| Formula | System | Theory | Remark | Result |
|---|---|---|---|---|
| low-density a-InGaZnO4 (ρ = 5.24 g/cm³) | O atom (bonded to 2 In and 2 Zn; 3.97 Å from the defect) at an O vacancy (charge 0; the missing O was bonded to 1 Ga and 2 Zn; nearest metals Ga at 1.6 Å, Zn at 1.7 Å, Zn at 2.1 Å, Zn at 2.9 Å and Ga at 3.0 Å) | HSE06 on r²SCAN geometries | such values missed their lab check; a learned potential made the glass; includes a lasting rearrangement of the glass | quadrupole coupling C_Q of ¹⁷O -1.09 MHz |
| amorphous In-Ga oxide (In:Ga = 1:1) | O atom (of a hydroxyl; neighbours Ga at 2.06 Å (which has 5 O), In at 2.25 Å (5 O); H at 0.980 Å; 0.98 Å from the defect) at interstitial H (charge -1; as a hydroxyl; nearest metals Ga at 2.5 Å, In at 2.6 Å, Ga at 2.8 Å, In at 3.2 Å and In at 3.3 Å) | LAK on r²SCAN geometries | such values missed their lab check; a learned potential made the glass; metals trap two of the electrons, and in HSE06 such forms are almost never as stable as charge +1 | quadrupole coupling C_Q of ¹⁷O -5.39 MHz; field-gradient asymmetry η 0.56 |
| amorphous-phase Ga2O3 | O atom (bonded to 3 Ga; 2.46 Å from the defect) at an O vacancy (charge +2; the missing O was bonded to 3 Ga; nearest metals Ga at 2.1 Å, Ga at 2.4 Å, Ga at 3.0 Å, Ga at 3.2 Å and Ga at 3.5 Å) | DFT (r2SCAN) | such values missed their lab check; a learned potential made the glass; the structure isn't a minimum in HSE06; includes a lasting rearrangement of the glass | quadrupole coupling C_Q of ¹⁷O 4.41 MHz; field-gradient asymmetry η 0.84 |
| amorphous InGaZnO_x (In/Ga/Zn molar ratio 1/1/4) | O atom (bonded to 1 In and 3 Zn at 1.85 to 2.20 Å), quenched, defect-free, sample ID 2 | r²SCAN with semicore states | such values missed their lab check; a learned potential made the glass | quadrupole coupling C_Q of ¹⁷O 1.85 MHz |
| amorphous In-Ga-Zn oxide (In:Ga:Zn = 4:2:3) | O atom (bonded to 2 In and 1 Ga; 2.92 Å from the defect) at an O vacancy holding one H (charge +1; as H on metal; the missing O was bonded to 1 In, 1 Ga and 1 Zn; nearest metals Ga at 1.8 Å, In at 2.1 Å, Zn at 2.4 Å, In at 3.2 Å and Zn at 3.3 Å) | DFT (r2SCAN) | such values missed their lab check; a learned potential made the glass | quadrupole coupling C_Q of ¹⁷O 4.43 MHz; field-gradient asymmetry η 0.06 |
| amorphous In-Zn oxide (In:Zn = 1:2) | O atom (neighbours Zn at 2.04 Å (which has 4 O), In at 2.06 Å (4 O), In at 2.13 Å (4 O); 1.87 Å from the defect) at an O vacancy (charge +2; the missing O was bonded to 4 In; nearest metals In at 2.1 Å, In at 2.2 Å, In at 2.4 Å, In at 2.8 Å and Zn at 3.0 Å) | HSE06 on r²SCAN geometries | such values missed their lab check; a learned potential made the glass; includes a lasting rearrangement of the glass | quadrupole coupling C_Q of ¹⁷O 3.27 MHz; field-gradient asymmetry η 0.65 |
| amorphous In-Zn-O with In:Zn = 1:1 | O atom (bonded to 2 In and 1 Zn; 1.67 Å from the defect) at interstitial H (charge -1; as a hydroxyl; nearest metals Zn at 2.5 Å, Zn at 2.5 Å, Zn at 2.6 Å, In at 2.6 Å and In at 2.6 Å) | DFT (r2SCAN) | such values missed their lab check; a learned potential made the glass; metals trap two of the electrons, and in HSE06 such forms are almost never as stable as charge +1 | quadrupole coupling C_Q of ¹⁷O 3.89 MHz; field-gradient asymmetry η 0.73 |
| amorphous InGaZnO_x (In/Ga/Zn molar ratio 1/1/2) | O atom (bonded to 2 In and 2 Zn; 2.74 Å from the defect) at an O vacancy (charge +2; the missing O was bonded to 2 Ga and 1 Zn; nearest metals Ga at 1.7 Å, Zn at 1.9 Å, Ga at 1.9 Å, Zn at 3.3 Å and In at 3.3 Å) | HSE06 on r²SCAN geometries | such values missed their lab check; a learned potential made the glass; the structure isn't a minimum in HSE06; includes a lasting rearrangement of the glass | quadrupole coupling C_Q of ¹⁷O -1.66 MHz |
| amorphous In-Ga-Zn oxide (In:Ga:Zn = 1:3:2) | O atom (bonded to 1 In, 2 Ga and 1 Zn; 3.22 Å from the defect) at an O vacancy (charge +2; the missing O was bonded to 2 In and 1 Ga; nearest metals Ga at 2.0 Å, Ga at 2.4 Å, In at 2.4 Å, In at 3.0 Å and Ga at 3.0 Å) | HSE06 on r²SCAN geometries | such values missed their lab check; a learned potential made the glass; includes a lasting rearrangement of the glass | quadrupole coupling C_Q of ¹⁷O -2.20 MHz |
| amorphous In-Ga-O with In:Ga = 3:1 | O atom (bonded to 2 In and 1 Ga at 1.85 to 2.25 Å), quenched, defect-free, sample ID 3 | DFT (r2SCAN) | such values missed their lab check; a learned potential made the glass; the sign means little, as η is near 1 | quadrupole coupling C_Q of ¹⁷O -3.26 MHz; field-gradient asymmetry η 0.91 |
| amorphous InGaZnO_x (In/Ga/Zn molar ratio 4/1/1) | O atom (bonded to 4 In; 3.13 Å from the defect) at interstitial H (charge -1; as a hydroxyl; nearest metals Zn at 2.3 Å, In at 2.5 Å, In at 2.6 Å, In at 2.6 Å and In at 2.8 Å) | LAK on r²SCAN geometries | such values missed their lab check; a learned potential made the glass; it may ionize in a larger cell; metals trap two of the electrons, and in HSE06 such forms are almost never as stable as charge +1 | quadrupole coupling C_Q of ¹⁷O -1.67 MHz |
| amorphous InGaZnO_x (In/Ga/Zn molar ratio 10/1/1) | O atom (bonded to 3 In; to 4 In without the defect; 3.72 Å from the defect) at interstitial H (charge -1; as a hydroxyl; nearest metals In at 2.6 Å, Ga at 2.7 Å, In at 2.7 Å, In at 3.1 Å and Zn at 3.2 Å) | DFT (r2SCAN) | such values missed their lab check; a learned potential made the glass; metals trap two of the electrons, and in HSE06 such forms are almost never as stable as charge +1; includes a lasting rearrangement of the glass; the sign means little, as η is near 1 | quadrupole coupling C_Q of ¹⁷O 4.40 MHz; field-gradient asymmetry η 0.98 |
| amorphous In-Ga-O with In:Ga = 2:1 | O atom (bonded to 3 In; 3.00 Å from the defect) at an O vacancy holding one H (charge +1; as H on metal; the missing O was bonded to 2 In and 1 Ga; nearest metals In at 1.9 Å, In at 2.1 Å, Ga at 2.6 Å, Ga at 3.1 Å and Ga at 3.3 Å) | HSE06 on r²SCAN geometries | such values missed their lab check; a learned potential made the glass | quadrupole coupling C_Q of ¹⁷O 3.45 MHz |
| amorphous In-Ga-Zn oxide (In:Ga:Zn = 1:2:1) | O atom (bonded to 1 In, 2 Ga and 1 Zn at 1.95 to 2.16 Å), defect-free, quenched sample 3 | r²SCAN with semicore states | such values missed their lab check; a learned potential made the glass | quadrupole coupling C_Q of ¹⁷O 2.41 MHz |
| amorphous Ga-Zn-O with Ga:Zn = 2:1 | O atom (bonded to 2 Ga and 1 Zn at 1.87 to 2.08 Å) (the lower in coupling of 2 such), quenched, defect-free, sample ID 1 | r²SCAN with semicore states | such values missed their lab check; a learned potential made the glass | quadrupole coupling C_Q of ¹⁷O 3.71 MHz |
| amorphous InGaZnO_x (In/Ga/Zn molar ratio 3/1/2) | O atom (bonded to 2 Ga and 1 Zn at 1.83 to 1.96 Å), quenched, defect-free, sample ID 1 | LAK on r²SCAN geometries | such values missed their lab check; a learned potential made the glass | quadrupole coupling C_Q of ¹⁷O 5.01 MHz |